Calculated properties

r²SCAN+U run on CaMn2F6 in C2/c, monoclinic finished: volume = 13.0 Å³/atom
PBEsol run on Mn9FeZnAl4B10 (013) in Amm2, orthorhombic finished: surface energy = 2.77 J/m2
r²SCAN+U run on MnRhZrO5 in Cc, monoclinic finished: formation energy = -2.29 eV/atom
r²SCAN+rVV10 run on Cu2Zn3S4 in P41212, tetragonal finished: net magnetic moment = 0.00 μB/atom
HSE06 run on ReBO4 in I41/amd, tetragonal finished: calculated band gap = 1.08 eV
r²SCAN+rVV10 run on Ag3PtSbTe4 in Pbca, orthorhombic finished: density = 8.58 g/cm³, energy above competing phases = 37 meV/atom, cohesive energy = 3.33 eV/atom, states at Fermi level = 0.26 per eV per atom
r²SCAN+rVV10 run on ZrC2O6 in P-1 finished: net magnetic moment = 0.00 μB/atom
r²SCANh run on Sr27Se20S6 in Fm-3m finished: mass that the first step gives off as Se = 38.2 %
r2SCAN run on ZnHfN in P1, triclinic finished: formation energy = -1.23 eV/atom
r²SCAN+rVV10 run on CuAuGeSe3 in Cc, monoclinic finished: formation energy = -0.15 eV/atom
r²SCAN+U run on CrO in Cccm, orthorhombic finished: calculated band gap = 1.74 eV
HSE06 run on La2TcO5 in P21/c, monoclinic finished: largest atomic moment = 1.60 μB, magnetisation = 0.00 T, lead of parallel spins over the best other order = -103 meV per magnetic atom
r2SCAN run on SrCaAgF5 in P4/mmm, tetragonal finished: density = 3.63 g/cm³, energy above competing phases = 163 meV/atom, cohesive energy = 4.70 eV/atom
r2SCAN run on ScTi3N5 in Cm, monoclinic finished: formation energy = -1.75 eV/atom
HSE06 run on Ba3(AsO4)2 in R-3m, rhombohedral finished: calculated band gap = 6.33 eV
r2SCAN run on Co3MoN4 in I-42m, tetragonal finished: bulk modulus = 127 GPa